Computed values

[r2SCAN on HSE06 geometries] θ-Al2O3 (C2/m), Mg_Al-Hf_Al, charge +1, spin 1/2, on the Al site with 6 O at a mean 1.93 Å and the Al site with 6 O at a mean 1.93 Å, about C1 symmetry, nucleus: Al with 4 O at 1.73 to 1.83 Å, 1.83 Å from the atom with the most spin (remark: HSE06, which gave the structure, may spread the hole too far; the isotropic part lacks core polarization): ²⁷Al Fermi contact coupling A_iso = -18.8 MHz, ²⁷Al anisotropic hyperfine constant b (A∥ = a + 2b) = 0.74 MHz
[optB88-vdW//rev-vdW-DF2] the reaction SiH3Cl* → SiH3* + Cl* on Si-terminated tetragonal WSi2(112) precovered with 4.0 N(CH3)2 per nm², 1.24 nm² cell (remark: the same calculation in rev-vdW-DF2 missed its lab check on clean surfaces' barriers; the barrier may be too high, as the path starts above the reactants' lowest state): activation barrier relative to the adsorbed reactant = 1.54 eV, reverse reaction barrier with respect to separately adsorbed products = 2.34 eV, apparent activation energy relative to the gas-phase reactant = 1.13 eV, difference in gas-referenced transition-state energy between the covered and clean surfaces (covered − clean) = 1.18 eV
[RPBE//rev-vdW-DF2] loss of one H atom from adsorbed HCOO to the Ir(100) surface, leaving CO2* and H*: activation barrier relative to the adsorbed reactant = 1.07 eV
[r2SCAN+rVV10] ordered AlSb0.75As0.25 (P-43m), Ni_Al defect, an ordered alloy (remark: this charge state isn't settled): Q_Bader(Ni), q = +1 = 0.09 e, Q_Bader(Ni), q = 0 = 0.17 e
[r2SCAN ΔSCF on r2SCAN+rVV10 geometries] hydroxylated monoclinic ZrO2(-111), with 4.5 bridging OH per nm², Cl atom (bonded to Ti; one of 2 alike) of intact adsorbed TiCl4, coverage 0.75 per nm² (remark: its lab check passed, but had no case like this; a bond of the surface opens): BE(Cl 2p3/2) relative to E_vac of the surface prior to adsorption (single-line experimental calibration) = 202.84 eV
[HSE06 hybrid DFT] interstitial O near the interface of SiO2 on Si0.75Ge0.25(110) strained to Si, 1.8 Å into the Si0.75Ge0.25 from interface 1, bonded to 2 Si at charge 0, bonded to 2 Si at charge -2 (remark: one site in one model; shallow levels aren't counted): equilibrium defect charge state across the full band gap of Si0.75Ge0.25 = 0.00 e
[HSE06 on r2SCAN geometries] amorphous In-Ga-Zn oxide (In:Ga:Zn = 5:1:6), Zn atom (bonded to 4 O; 2.44 Å from the defect) at interstitial H (charge +1; as a hydroxyl; nearest metals Zn at 2.4 Å, Ga at 2.6 Å, Zn at 2.6 Å, Zn at 2.7 Å and In at 2.8 Å) (remark: such values missed their lab check; a learned potential made the glass; the sign means little, as η is near 1): nuclear quadrupole coupling constant C_Q of ⁶⁷Zn = -12.4 MHz
[PBEsol on HSE06 geometries] HfO2 on Si(001) with a nitrided SiO2 interfacial layer, model's 2 Hf atoms bonded to six O and one N in the amorphous HfO2 in a stack (remark: atoms' shifts narrowly missed their lab check; one small model of the interface; the frozen core made Hf's shifts 21% too large in test molecules): average initial-state Hf 4f core-level shift relative to the mean binding energy inside the amorphous HfO2 = 0.35 eV, lower end of the range of initial-state Hf 4f binding energy shifts from the average line inside the amorphous HfO2 = 0.28 eV, highest initial-state Hf 4f binding energy shift with respect to the average inside the a-HfO2 = 0.41 eV
[rev-vdW-DF2] the reaction HCHO* → HCO* + H* on Mo(110) precovered with 1.7 PhEt per nm², 1.75 nm² cell, PhEt: ethylbenzene (remark: not checked against measurements; the search may have missed a lower arrangement of the layer): ΔE_rxn (species adsorbed separately) = -0.50 eV
[HSE06 hybrid DFT] zinc-blende GaP (F-43m), Cd on Ga's site next to a vacancy of P, charge +1, spin 1/2, about Cs symmetry, nucleus: Cd with 3 P at 2.49 Å, part of the defect, 3.96 Å from the atom with the most spin (remark: this charge is never the stable one): atomic spin population (Voronoi partitioning) = 0.132 electrons, spin-up minus spin-down s occupation in the atom's PAW sphere = 0.004 electrons, p-projected spin magnetization within the atom's PAW sphere = 0.027 electrons
[DFT (PBEsol)] anatase TiO2 (I4_1/amd), Be diffusing interstitially, path: the lowest for long-range travel, charge +2 (remark: not checked against measurements): lowest principal value of the elastic dipole difference, saddle point minus orientation-averaged ground state (positive = expansive) = -3.8 eV, intermediate principal value of the saddle-point elastic dipole tensor relative to the orientation-averaged ground state (positive = expansive) = 1.2 eV, largest principal value of the saddle-point elastic dipole tensor relative to the orientationally averaged ground-state dipole tensor (positive for lattice expansion) = 6.9 eV
[ωB97M-V/SMD//B3LYP-D4] the aqueous cleavage of the Si-Si bond of Si(OH)F-Si on an edge of a ten-atom cage cut from silicon and capped with H, as on a (100) face (a cluster model of silicon) by F⁻ with NH4⁺, 3 further explicit waters, etchant at 1 mol/L, its parts already together, associative path (remark: this method missed its lab check): electronic energy of the exit-channel complex relative to the separated-reactant asymptote = -130.7 kJ mol⁻¹
[r2SCAN+rVV10] otherwise hydrogen-terminated diamond(111), reaction SiH2(g) → SiH2* (addition to dangling bonds; one Si atom bonds to the bare site) at a bare C atom, a neighbouring C bears H, 0.88 nm² cell (remark: a structure isn't fully relaxed): zero-point correction to ΔE_rxn, from the separated reactants to the product = 0.15 eV
[rev-vdW-DF2] Cu(CF3C(O)CC(CF3)O)(hfac) adsorbed on Al/Cu-terminated θ-CuAl2(101), hfac: hexafluoroacetylacetonate (remark: this method missed its lab check; the surface itself rearranges): formation energy w.r.t. Cu(s) + H2O(g) + CH4(g) + HF(g) + H2(g) = 17.53 eV
[RPBE ΔSCF on r2SCAN+rVV10 geometries] bare Co(0001), N atom (in NH2; bonded to 2 H, and to 2 Co of the surface) of the adsorbed product of the step NH3 → NH2* + H* (NH3 dissociates at a bond to H), coverage 1.19 per nm² (remark: not checked against measurements; the product may have lower forms): work-function-corrected N 1s binding energy shift vs. N with 3 bonded H neighbours in NH3 vapour (Φ of the adsorbate-free surface added) = -3.01 eV
[PBEsol (partly with r2SCAN force constants) + T-matrix and Boltzmann transport] zinc-blende InP (F-43m), Ni on In's site, charge -1, 2 unpaired electrons, no free-carrier scattering, 1e20 defects/cm³ (remark: the same calculation in r2SCAN missed its lab check on dopants that give free carriers; the defect's scattering is probably a little low; leaves out scattering by the defect's spin or reorientation; from a small supercell, whose images affect the defect strongly; sensitive to a small gap between the defect's levels): κ_ph at 300 K for a 20 nm phonon-boundary scattering length = 3.07 W/m-K, κ_ph at 300 K for a 100 nm phonon-boundary scattering length = 5.42 W/m-K, κ_ph at 300 K for a 1000 nm phonon-boundary scattering length = 7.89 W/m-K